Calculations on PdNb$_4$ in Fmmm, #69 with r2SCAN (remark: metallic, and in good metals electrons carry most of the heat) yield a bulk over shear modulus of 3.68, a longitudinal sound speed of 5.22 km/s, a transverse sound speed of 2.33 km/s, a mean sound speed of 2.63 km/s, a Debye temperature of 303 K and a minimum lattice thermal conductivity of 0.82 W/(m K).

With r²SCAN+rVV10, we obtain for C10H10V in P21/c a formation energy of -0.02 eV/atom.

With r2SCAN, we obtain for VTa$_2$Si$_2$ in P4/mbm, #127 a states at Fermi level with spin-orbit coupling of 0.44 per eV per atom and a cohesive energy with spin-orbit coupling of 6.38 eV/atom.

Calculations on ReTe$_2$Cl$_{12}$ in P$\bar{1}$, #2 with r²SCAN+rVV10 yield a band centre from the valence band top (filled shells, Cl 3p) of -2.95 eV.